Simulation summary

Mg2CuGaSe4 (I-42m, No. 121), substitutional arsenic impurity at the selenium site (As_{Se}), 1-in-20 replacement by DFT-LDA (remark: doubtful: the moment doesn't fit the electron count, so bands are partly filled on this k-mesh) -> computed max. energy gap near EF 0.800 eV, computed HOMO-LUMO energy gap ΔEHL 0.000 eV
La2NbO5 (I4/m, No. 87) by N12 -> computed max. energy gap near EF 1.711 eV, computed HOMO-LUMO energy gap ΔEHL 1.711 eV
Zn6S2SeTe3 (Cm, No. 8), neutral selenium-on-tellurium antisite (Se_{Te}) (site 2 of 3), supercell size: 36 atoms by HSE -> computed max. energy gap near EF 1.621 eV, computed HOMO-LUMO energy gap ΔEHL 1.621 eV
Ba2CaSnTe4 (P2/m, No. 10), neutral missing tellurium atom (v_{Te}) (next to 3 Ba, 2 Ca and 1 Sn), supercell size: 32 atoms by DD-r2SCANH (remark: doubtful) -> computed max. energy gap near EF 1.134 eV